Relaxed structures from a DFT study of Sc on Si's site next to interstitial F in SiC (P63mc)

They can include metastable forms and reference structures, such as a clean host or a free molecule. Learned potentials proposed many of the starting structures, and made any amorphous part.

A periodic cell (C200FScSi199, charge +1, net moment 1 μB), relaxed in HSE06:
401
Lattice="15.3642 0 0 -7.6821 13.3058 0 0 0 20.1129" pbc="T T T"
Si -1.533 2.661 -0.001
Si 1.533 2.661 -0.001
Si 4.606 2.66 0.003
Si 7.682 2.66 0.004
Si 10.758 2.66 0.003
Si -3.07 5.324 0.001
Si 0 5.322 -0.001
Si 3.07 5.324 0.001
Si 6.145 5.324 0.001
Si 9.219 5.324 0.001
Si -1.536 7.981 -0.002
Si 1.536 7.981 -0.002
Si 0 10.637 0.002
Si -1.539 13.302 0.003
Si 1.539 13.302 0.003
C 0 0 1.881
C -1.534 2.662 1.882
C 1.533 2.662 1.882
C 4.607 2.66 1.887
C 7.682 2.661 1.888
C 10.757 2.66 1.887
C -3.071 5.324 1.884
C 0 5.323 1.885
C 3.07 5.324 1.884
C 6.146 5.324 1.887
C 9.218 5.324 1.887
C -4.608 7.984 1.879
C -1.536 7.982 1.885
C 1.536 7.982 1.885
C 4.608 7.984 1.879
C 7.682 7.987 1.875
C -6.146 10.644 1.88
C -3.075 10.64 1.88
C 0 10.64 1.885
C 3.074 10.64 1.88
C 6.146 10.644 1.88
C -4.614 13.303 1.877
C -1.539 13.304 1.887
C 1.539 13.304 1.888
C 4.614 13.303 1.877
Si 0 1.773 2.51
Si 3.066 1.77 2.502
Si 6.145 1.775 2.508
Si 9.218 1.775 2.508
Si 12.298 1.77 2.502
Si -1.535 4.435 2.512
Si 1.535 4.435 2.512
Si 4.605 4.438 2.506
Si 7.682 4.434 2.51
Si 10.759 4.438 2.506
Si -3.073 7.097 2.511
Si 0 7.096 2.513
Si 3.073 7.097 2.511
Si 6.146 7.104 2.501
Si 9.218 7.104 2.501
Si -4.612 9.757 2.507
Si -1.538 9.755 2.511
Si 1.538 9.755 2.511
Si 4.611 9.757 2.507
Si 7.682 9.76 2.507
Si -6.149 12.417 2.508
Si -3.082 12.413 2.499
Si 0 12.412 2.503
Si 3.082 12.413 2.499
Si 6.148 12.417 2.508
C 0 1.773 4.401
C 3.062 1.768 4.388
C 6.145 1.774 4.406
C 9.219 1.774 4.406
C 12.302 1.768 4.388
C -1.536 4.436 4.404
C 1.536 4.436 4.404
C 4.606 4.438 4.395
C 7.682 4.436 4.409
C 10.758 4.438 4.395
C -3.074 7.098 4.404
C 0 7.097 4.406
C 3.073 7.098 4.404
C 6.146 7.11 4.387
C 9.218 7.11 4.387
C -4.613 9.759 4.398
C -1.538 9.757 4.404
C 1.538 9.757 4.404
C 4.612 9.759 4.398
C 7.682 9.763 4.399
C -6.149 12.418 4.4
C -3.088 12.411 4.384
C 0 12.414 4.392
C 3.088 12.411 4.384
C 6.149 12.418 4.4
Si 0 0 5.022
Si -1.532 2.661 5.02
Si 1.532 2.661 5.02
Si 4.589 2.658 4.992
Si 7.682 2.662 5.022
Si 10.775 2.658 4.992
Si -3.071 5.325 5.024
Si 0 5.323 5.026
Si 3.07 5.325 5.024
Si 6.14 5.343 4.992
Si 9.224 5.343 4.992
Si -4.61 7.989 5.018
Si -1.537 7.983 5.025
Si 1.537 7.983 5.025
Si 4.609 7.989 5.018
Si 7.682 7.992 5.015
Si -6.147 10.646 5.021
Si -3.079 10.641 5.016
Si 0 10.64 5.019
Si 3.078 10.641 5.016
Si 6.147 10.646 5.021
Si -4.617 13.304 5.015
Si -1.556 13.29 4.977
Si 1.556 13.29 4.977
Si 4.617 13.304 5.015
C 0 0.001 6.909
C 3.068 -0.001 6.905
C 12.296 -0.001 6.905
C -1.528 2.66 6.907
C 1.527 2.66 6.907
C 4.565 2.651 6.865
C 10.799 2.651 6.865
C -3.072 5.325 6.913
C 0 5.324 6.913
C 3.071 5.325 6.913
C 6.136 5.371 6.863
C 9.228 5.37 6.863
C -4.609 7.996 6.904
C -1.537 7.985 6.913
C 1.537 7.985 6.913
C 4.608 7.996 6.904
C 7.682 7.994 6.903
C -6.148 10.649 6.908
C -3.082 10.639 6.904
C 0 10.643 6.911
C 3.082 10.639 6.904
C 6.147 10.649 6.908
C -1.577 13.27 6.852
C 1.577 13.27 6.852
C 7.682 2.654 6.967
Si 7.682 0.735 7.383
Si 1.532 0.889 7.538
Si 4.599 0.887 7.52
Si 10.765 0.887 7.52
Si 13.832 0.889 7.538
Si 0 3.549 7.541
Si 3.048 3.55 7.542
Si 12.316 3.55 7.542
Si 6.002 3.636 7.465
Si 9.362 3.636 7.466
Si -1.534 6.212 7.543
Si 1.534 6.212 7.543
Si 4.597 6.235 7.539
Si 7.682 6.225 7.524
Si 10.767 6.235 7.539
Si -3.075 8.872 7.538
Si 0 8.866 7.542
Si 3.074 8.872 7.538
Si 6.145 8.878 7.537
Si 9.219 8.878 7.537
Si -4.614 11.532 7.537
Si -1.551 11.508 7.529
Si 1.55 11.508 7.529
Si 4.613 11.532 7.537
Si 7.682 11.535 7.538
C 7.682 0.458 9.245
Sc 7.682 2.628 9.17
C 5.928 3.696 9.313
C 9.436 3.696 9.313
C 1.534 0.889 9.432
C 4.616 0.897 9.421
C 10.748 0.897 9.421
C 13.83 0.889 9.432
C 3.037 3.545 9.438
C 12.327 3.545 9.438
C 0 3.551 9.433
C -1.534 6.212 9.434
C 1.534 6.212 9.434
C 7.682 6.22 9.417
C 4.589 6.256 9.431
C 10.775 6.256 9.431
C -3.07 8.876 9.43
C 0 8.867 9.434
C 3.069 8.876 9.43
C 6.145 8.881 9.43
C 9.219 8.881 9.43
C -4.611 11.537 9.432
C -1.556 11.496 9.429
C 1.555 11.496 9.429
C 4.611 11.537 9.432
C 7.682 11.537 9.432
Si 4.586 2.682 10.049
Si 10.778 2.682 10.049
Si 6.121 5.361 10.035
Si 9.243 5.361 10.035
Si 7.682 7.994 10.048
Si 0 0 10.055
Si 3.067 0.004 10.054
Si 12.297 0.004 10.054
Si -1.521 2.663 10.058
Si 1.521 2.663 10.058
Si -3.071 5.328 10.052
Si 0 5.324 10.055
Si 3.071 5.328 10.052
Si -4.604 8.005 10.056
Si -1.538 7.983 10.056
Si 1.537 7.983 10.056
Si 4.603 8.005 10.056
Si -3.091 10.632 10.06
Si 0 10.633 10.057
Si 3.091 10.632 10.06
Si -6.149 10.651 10.054
Si 6.149 10.651 10.054
Si -1.588 13.254 10.071
Si 1.588 13.253 10.071
F 7.682 2.197 10.999
C 0 0.002 11.942
C 3.075 0.003 11.942
C 12.288 0.003 11.942
C -1.534 2.662 11.945
C 1.534 2.662 11.945
C 0 5.323 11.942
C 3.075 5.322 11.942
C 6.145 5.32 11.932
C 9.219 5.32 11.932
C 12.288 5.322 11.942
C -4.609 7.989 11.943
C -1.537 7.985 11.941
C 1.537 7.985 11.941
C 4.609 7.989 11.943
C 7.682 7.985 11.937
C -6.146 10.647 11.941
C -3.075 10.645 11.945
C 3.075 10.645 11.945
C 6.146 10.647 11.941
C 0 10.65 11.944
C 6.148 0.012 11.961
C 9.216 0.012 11.961
C 4.622 2.661 11.951
C 10.742 2.661 11.951
C 7.682 2.628 12.374
Si 0 1.774 12.577
Si 3.066 1.778 12.575
Si 12.297 1.778 12.575
Si -1.536 4.437 12.572
Si 1.536 4.437 12.572
Si 4.608 4.437 12.579
Si 10.755 4.437 12.579
Si 7.682 4.494 12.618
Si -3.074 7.097 12.571
Si 0 7.097 12.571
Si 3.073 7.097 12.571
Si 6.144 7.101 12.568
Si 9.22 7.101 12.568
Si -4.613 9.758 12.576
Si -1.537 9.756 12.574
Si 1.537 9.756 12.574
Si 4.613 9.758 12.576
Si 7.682 9.759 12.57
Si -6.147 12.42 12.572
Si -3.08 12.412 12.583
Si 0 12.417 12.592
Si 3.08 12.412 12.583
Si 6.147 12.42 12.572
Si 6.065 1.739 12.729
Si 9.298 1.739 12.729
C 0 1.773 14.466
C 3.069 1.774 14.469
C 12.295 1.774 14.469
C -1.537 4.435 14.464
C 1.536 4.435 14.464
C 4.61 4.429 14.474
C 7.682 4.431 14.498
C 10.754 4.429 14.474
C -3.073 7.095 14.463
C 0 7.096 14.462
C 3.073 7.095 14.463
C 6.146 7.09 14.461
C 9.218 7.09 14.461
C -4.611 9.754 14.465
C -1.537 9.757 14.464
C 1.536 9.757 14.464
C 4.611 9.754 14.465
C 7.682 9.755 14.461
C -6.146 12.418 14.463
C -3.076 12.412 14.472
C 0 12.422 14.483
C 3.075 12.412 14.472
C 6.146 12.418 14.463
C 6.112 1.753 14.573
C 9.252 1.753 14.573
Si 0 -0.001 15.086
Si 7.682 2.649 15.138
Si -1.533 2.662 15.088
Si 1.532 2.662 15.088
Si 4.585 2.664 15.131
Si 10.779 2.664 15.131
Si -3.071 5.322 15.089
Si 0 5.323 15.085
Si 3.07 5.322 15.089
Si 6.139 5.322 15.102
Si 9.225 5.322 15.102
Si -1.536 7.981 15.085
Si 1.536 7.981 15.085
Si 4.609 7.98 15.085
Si 7.682 7.98 15.084
Si 10.754 7.98 15.085
Si -3.075 10.637 15.09
Si 0 10.639 15.093
Si 3.075 10.637 15.09
Si 6.147 10.643 15.085
Si 9.217 10.643 15.085
Si -4.613 13.304 15.09
Si -1.546 13.282 15.133
Si 1.546 13.282 15.133
Si 4.613 13.304 15.09
C -1.536 2.661 16.973
C 1.535 2.661 16.973
C 4.598 2.664 17.002
C 7.682 2.658 17.006
C 10.766 2.664 17.002
C -3.071 5.321 16.974
C 0 5.322 16.97
C 3.071 5.321 16.974
C 6.143 5.32 16.982
C 9.22 5.32 16.982
C -1.536 7.981 16.97
C 1.536 7.981 16.97
C 4.61 7.98 16.969
C 7.682 7.981 16.968
C 10.754 7.98 16.97
C -3.073 10.64 16.974
C 0 10.639 16.977
C 3.073 10.64 16.974
C 6.146 10.643 16.969
C 9.218 10.643 16.969
C -7.682 13.304 16.969
C -4.61 13.304 16.974
C -1.538 13.292 17.003
C 1.538 13.292 17.003
C 4.61 13.304 16.974
Si 1.534 0.887 17.6
Si 4.605 0.883 17.614
Si 7.682 0.878 17.622
Si 10.759 0.883 17.614
Si 13.83 0.887 17.6
Si 0 3.549 17.6
Si 6.141 3.549 17.618
Si 9.223 3.549 17.618
Si 3.064 3.551 17.614
Si 12.3 3.551 17.614
Si -1.535 6.209 17.6
Si 1.535 6.209 17.6
Si 4.606 6.209 17.604
Si 7.682 6.209 17.604
Si 10.757 6.209 17.604
Si -3.073 8.866 17.599
Si 0 8.865 17.601
Si 3.073 8.866 17.599
Si 6.145 8.869 17.597
Si 9.218 8.869 17.597
Si -4.61 11.528 17.599
Si -1.537 11.519 17.615
Si 1.537 11.52 17.615
Si 4.61 11.528 17.599
Si 7.682 11.53 17.598
C 1.535 0.887 19.489
C 4.607 0.885 19.5
C 7.682 0.884 19.506
C 10.757 0.885 19.5
C 13.829 0.887 19.489
C 0 3.549 19.49
C 3.069 3.55 19.5
C 6.144 3.548 19.503
C 9.22 3.548 19.503
C 12.295 3.55 19.5
C -1.536 6.209 19.491
C 1.535 6.209 19.491
C 4.608 6.208 19.494
C 7.682 6.209 19.493
C 10.756 6.208 19.494
C -3.072 8.867 19.488
C 0 8.867 19.491
C 3.072 8.867 19.488
C 6.145 8.87 19.487
C 9.219 8.87 19.487
C -4.609 11.529 19.489
C -1.536 11.525 19.501
C 1.536 11.525 19.501
C 4.609 11.529 19.489
C 7.682 11.531 19.488
Si 0 -0.001 20.109
Si -4.609 7.983 20.108
Si 4.608 7.983 20.108
Si 7.682 7.985 20.106
Si -6.146 10.643 20.107
Si -3.075 10.639 20.11
Si 3.074 10.639 20.11
Si 6.146 10.643 20.107
Si -4.614 13.303 20.108
Si 4.613 13.303 20.108

A periodic cell (C200FScSi199), relaxed in HSE06:
401
Lattice="15.3642 0 0 -7.6821 13.3058 0 0 0 20.1129" pbc="T T T"
Si 4.607 2.661 0.003
Si 7.683 2.661 0.005
Si 10.759 2.661 0.004
Si -3.068 5.325 0.003
Si 0.001 5.323 -0.001
Si 3.069 5.325 0.002
Si 6.145 5.326 0.004
Si 9.221 5.326 0.004
Si -1.535 7.983 -0.001
Si 1.536 7.983 -0.001
Si 4.607 7.986 -0.002
Si 0 10.64 0.002
Si 3.074 10.641 -0.002
Si -1.538 13.303 0.003
Si 1.539 13.303 0.004
C 0 0 1.879
C 6.144 -0.001 1.886
C -1.532 2.662 1.88
C 1.534 2.662 1.88
C 4.607 2.66 1.886
C 7.682 2.661 1.887
C 10.758 2.66 1.886
C -3.069 5.324 1.885
C 0 5.323 1.885
C 3.07 5.324 1.884
C 6.146 5.325 1.886
C 9.219 5.325 1.886
C -4.606 7.986 1.88
C -1.536 7.983 1.885
C 1.536 7.983 1.885
C 4.607 7.986 1.88
C 7.682 7.989 1.875
C -6.146 10.645 1.879
C -3.073 10.642 1.88
C 0 10.641 1.884
C 3.074 10.641 1.88
C 6.146 10.645 1.88
C -4.613 13.303 1.875
C 1.539 13.304 1.886
C 4.614 13.303 1.875
Si 0 1.773 2.509
Si 3.066 1.77 2.502
Si 6.147 1.775 2.512
Si 9.218 1.774 2.512
Si 12.299 1.77 2.501
Si -1.535 4.435 2.513
Si 1.535 4.435 2.513
Si 4.605 4.438 2.507
Si 7.682 4.434 2.512
Si 10.76 4.438 2.507
Si -3.072 7.098 2.513
Si 0 7.096 2.515
Si 3.072 7.098 2.513
Si 6.146 7.105 2.502
Si 9.219 7.105 2.501
Si -4.61 9.759 2.509
Si -1.537 9.757 2.513
Si 1.537 9.757 2.513
Si 4.611 9.758 2.51
Si 7.682 9.76 2.508
Si -6.148 12.418 2.508
Si -3.08 12.415 2.502
Si 0 12.414 2.507
Si 3.08 12.415 2.502
Si 6.148 12.417 2.508
C 0 1.771 4.399
C 3.06 1.766 4.384
C 6.145 1.774 4.405
C 9.219 1.773 4.405
C 12.305 1.766 4.383
C -1.536 4.435 4.405
C 1.536 4.435 4.405
C 4.605 4.437 4.393
C 7.682 4.436 4.405
C 10.759 4.437 4.392
C -3.073 7.097 4.405
C 0 7.096 4.406
C 3.073 7.097 4.405
C 6.146 7.111 4.385
C 9.218 7.113 4.383
C -4.611 9.759 4.399
C -1.537 9.757 4.405
C 1.537 9.757 4.405
C 4.611 9.759 4.399
C 7.682 9.762 4.399
C -6.149 12.417 4.398
C -3.086 12.411 4.384
C 0 12.414 4.393
C 3.086 12.411 4.385
C 6.149 12.416 4.399
Si -1.532 2.658 5.021
Si 1.532 2.658 5.021
Si 4.589 2.654 4.991
Si 7.682 2.661 5.036
Si 10.776 2.654 4.989
Si -3.072 5.323 5.026
Si 0 5.322 5.028
Si 3.071 5.323 5.026
Si 6.141 5.343 4.992
Si 9.223 5.344 4.989
Si -4.609 7.988 5.021
Si -1.537 7.983 5.028
Si 1.537 7.983 5.028
Si 4.609 7.988 5.021
Si 7.682 7.991 5.017
Si -6.147 10.645 5.022
Si -3.077 10.642 5.021
Si 0 10.643 5.026
Si 3.077 10.642 5.021
Si 6.147 10.645 5.023
Si -7.682 13.304 5.022
Si -4.616 13.302 5.016
Si -1.552 13.291 4.991
Si 1.552 13.292 4.992
Si 4.616 13.302 5.017
C 4.559 2.646 6.857
C 10.806 2.644 6.851
C -1.527 2.657 6.905
C 1.526 2.657 6.905
C -3.072 5.322 6.915
C 0 5.322 6.914
C 3.071 5.323 6.915
C 6.133 5.371 6.857
C 9.23 5.375 6.851
C -4.608 7.994 6.905
C -1.537 7.983 6.914
C 1.537 7.983 6.914
C 4.607 7.993 6.906
C 7.682 7.99 6.904
C -3.081 10.637 6.905
C 0 10.643 6.915
C 3.081 10.638 6.906
C 6.147 10.645 6.908
C 9.216 10.645 6.908
C -4.616 13.302 6.903
C -1.574 13.27 6.857
C 1.573 13.27 6.857
C 4.615 13.302 6.904
C 7.682 13.303 6.908
C 7.681 2.661 6.957
Si 9.371 3.636 7.45
Si 7.681 0.716 7.458
Si 1.532 0.885 7.538
Si 4.602 0.883 7.522
Si 10.761 0.883 7.522
Si 13.831 0.885 7.539
Si 0 3.546 7.541
Si 3.049 3.545 7.542
Si 12.314 3.545 7.543
Si 5.997 3.632 7.458
Si -1.535 6.21 7.545
Si 1.534 6.21 7.544
Si 4.6 6.23 7.544
Si 7.682 6.216 7.522
Si 10.763 6.23 7.543
Si -3.075 8.871 7.541
Si 0 8.868 7.544
Si 3.075 8.871 7.542
Si 6.145 8.874 7.539
Si 9.219 8.874 7.539
Si -4.613 11.529 7.538
Si -1.551 11.512 7.542
Si 1.55 11.513 7.544
Si 4.612 11.529 7.539
Si 7.682 11.531 7.539
Sc 7.685 2.663 9.152
C 7.68 0.588 9.288
C 5.885 3.696 9.288
C 9.495 3.708 9.264
C 1.533 0.884 9.431
C 4.611 0.888 9.417
C 10.75 0.89 9.417
C 13.83 0.884 9.432
C 0 3.548 9.433
C 3.023 3.542 9.436
C 12.342 3.541 9.438
C -1.534 6.211 9.435
C 1.533 6.211 9.435
C 7.682 6.203 9.417
C 4.591 6.254 9.438
C 10.774 6.257 9.438
C -3.073 8.871 9.433
C 0 8.867 9.435
C 3.073 8.87 9.433
C 6.147 8.874 9.432
C 9.217 8.874 9.432
C -4.614 11.53 9.431
C -1.567 11.492 9.436
C 1.566 11.494 9.438
C 4.613 11.531 9.432
C 7.682 11.531 9.432
Si 3.073 0 10.047
Si 12.289 0.001 10.048
Si 4.578 2.676 10.031
Si 10.784 2.678 10.03
Si 6.119 5.339 10.035
Si 9.248 5.339 10.03
Si 7.682 7.98 10.048
Si -1.54 13.271 10.031
Si 1.537 13.274 10.035
Si -1.517 2.658 10.056
Si 1.518 2.658 10.056
Si -3.071 5.323 10.05
Si 0 5.321 10.054
Si 3.071 5.323 10.05
Si -4.602 8.001 10.056
Si -1.537 7.984 10.054
Si 1.537 7.984 10.054
Si 4.603 8 10.056
Si -3.085 10.63 10.056
Si 0 10.642 10.05
Si 3.084 10.63 10.056
Si 6.148 10.646 10.053
Si 9.215 10.646 10.053
Si 7.681 13.302 10.053
F 7.815 2.74 11.012
C 0 -0.001 11.941
C 3.075 0.001 11.938
C 6.151 0.008 11.94
C 9.212 0.013 11.947
C 12.288 0.002 11.94
C -1.534 2.659 11.945
C 1.533 2.659 11.944
C 4.619 2.662 11.94
C 10.737 2.66 11.945
C 0 5.321 11.942
C 3.076 5.32 11.943
C 6.154 5.31 11.947
C 9.209 5.307 11.945
C 12.287 5.319 11.943
C -4.61 7.986 11.945
C -1.537 7.983 11.942
C 1.537 7.984 11.942
C 4.609 7.987 11.945
C 7.682 7.979 11.94
C -6.146 10.644 11.941
C -3.076 10.642 11.944
C 0 10.649 11.942
C 3.076 10.643 11.945
C 6.146 10.645 11.941
C 7.687 2.664 12.41
Si -0.001 1.772 12.574
Si 3.071 1.776 12.567
Si 12.291 1.777 12.568
Si -1.538 4.435 12.569
Si 1.537 4.435 12.569
Si 4.612 4.434 12.578
Si 10.751 4.433 12.58
Si -3.074 7.095 12.569
Si 0 7.096 12.568
Si 3.073 7.096 12.57
Si 6.143 7.096 12.57
Si 9.221 7.095 12.568
Si -4.611 9.758 12.574
Si -1.536 9.758 12.569
Si 1.536 9.758 12.57
Si 4.611 9.758 12.575
Si 7.682 9.756 12.568
Si -6.145 12.419 12.567
Si -3.072 12.416 12.567
Si 0 12.422 12.578
Si 3.071 12.416 12.57
Si 6.145 12.419 12.568
Si 6.083 1.738 12.676
Si 9.286 1.733 12.712
Si 7.68 4.514 12.712
C 0.001 1.774 14.465
C 3.074 1.776 14.464
C 6.129 1.764 14.542
C 12.294 1.776 14.466
C -1.536 4.436 14.463
C 1.537 4.436 14.463
C 4.614 4.435 14.477
C 10.752 4.433 14.479
C -3.072 7.096 14.463
C 0 7.097 14.461
C 3.073 7.096 14.463
C 6.144 7.098 14.467
C 9.221 7.098 14.466
C -4.609 9.759 14.466
C -1.535 9.758 14.463
C 1.536 9.758 14.463
C 4.61 9.758 14.466
C 7.683 9.757 14.461
C -6.144 12.419 14.461
C -3.07 12.419 14.464
C 0.002 12.423 14.477
C 3.073 12.417 14.467
C 6.146 12.419 14.461
C 9.248 1.758 14.566
C 7.683 4.469 14.567
Si 0.001 0 15.082
Si 3.074 0 15.083
Si 12.293 0 15.085
Si -1.533 2.662 15.085
Si 1.536 2.662 15.084
Si 4.596 2.666 15.117
Si 7.686 2.663 15.143
Si 10.776 2.665 15.126
Si -3.071 5.323 15.088
Si 0.001 5.323 15.083
Si 3.072 5.323 15.087
Si 6.133 5.338 15.126
Si 9.233 5.339 15.126
Si -4.606 7.986 15.085
Si -1.535 7.983 15.083
Si 1.536 7.983 15.083
Si 4.608 7.985 15.085
Si 7.683 7.985 15.085
Si -6.145 10.645 15.082
Si -3.072 10.644 15.084
Si 0.001 10.643 15.087
Si 3.074 10.642 15.085
Si 6.147 10.645 15.083
Si -1.539 13.292 15.117
Si 1.544 13.286 15.126
C 0.001 0 16.968
C 3.074 0.001 16.97
C 12.292 0 16.971
C -1.535 2.663 16.971
C 1.537 2.662 16.97
C 4.603 2.665 16.993
C 7.683 2.662 17.01
C 10.765 2.666 17
C -3.07 5.324 16.975
C 0.001 5.323 16.969
C 3.071 5.324 16.975
C 6.137 5.329 17
C 9.228 5.329 17
C -4.607 7.984 16.971
C -1.535 7.983 16.969
C 1.536 7.983 16.969
C 4.608 7.984 16.972
C 7.683 7.984 16.971
C -6.145 10.645 16.968
C -3.071 10.644 16.97
C 0.001 10.642 16.975
C 3.073 10.644 16.972
C 6.147 10.645 16.968
C -1.536 13.298 16.993
C 1.538 13.295 17
Si 1.536 0.888 17.596
Si 4.607 0.886 17.609
Si 7.683 0.881 17.621
Si 10.759 0.885 17.611
Si 13.83 0.888 17.597
Si 0.001 3.55 17.598
Si 3.068 3.552 17.609
Si 6.141 3.552 17.621
Si 9.225 3.552 17.622
Si 12.3 3.553 17.612
Si -1.534 6.211 17.599
Si 1.535 6.211 17.599
Si 4.602 6.214 17.612
Si 7.683 6.214 17.612
Si 10.763 6.214 17.612
Si -3.071 8.871 17.598
Si 0 8.868 17.599
Si 3.072 8.87 17.598
Si 6.145 8.871 17.597
Si 9.22 8.872 17.597
Si -4.609 11.531 17.596
Si -1.536 11.525 17.609
Si 1.537 11.523 17.612
Si 4.61 11.531 17.597
Si 7.683 11.532 17.596
C 1.536 0.888 19.487
C 4.608 0.886 19.496
C 7.683 0.885 19.505
C 10.757 0.886 19.498
C 13.829 0.888 19.487
C 6.144 3.549 19.505
C 9.221 3.55 19.505
C 0.001 3.55 19.488
C 3.071 3.551 19.497
C 12.296 3.551 19.499
C -1.534 6.211 19.491
C 1.535 6.21 19.49
C 4.605 6.212 19.499
C 7.683 6.211 19.498
C 10.76 6.212 19.499
C -3.07 8.87 19.488
C 0 8.869 19.49
C 3.072 8.87 19.488
C 6.145 8.871 19.487
C 9.22 8.871 19.487
C -4.608 11.531 19.487
C -1.535 11.528 19.497
C 1.537 11.527 19.499
C 4.609 11.53 19.487
C 7.683 11.532 19.487
Si 0.001 0 20.108
Si -1.532 2.662 20.111
Si 1.534 2.662 20.11
Si -4.606 7.986 20.111
Si 7.682 7.988 20.108
Si -6.145 10.645 20.108
Si -3.073 10.642 20.11
Si 6.146 10.645 20.108
Si -4.612 13.304 20.107
Si 4.613 13.304 20.108
